DFT results

compound  system  method  remark  integrated IR absorption intensity per cell, polarised along the surface normal [km/mol]
α-cristobalite SiO2(101) with 4.9 single silanols per nm²  band of the O-H stretch of hydrogen-bonded OH bonded to Si (the lower in wavenumber of 2 such; one mode per cell) at the reacting site after the step Hf-O-H* + ZnEt2 → Hf-O-ZnEt* + C2H6 (earlier: HfCl4 binds at O-H and loses Cl as HCl, then H2O replaces the grafted group's Cl with OH, releasing HCl (three times)), 1.6 nm² cell  r2SCAN+rVV10  not checked against measurements; the product may have lower forms  340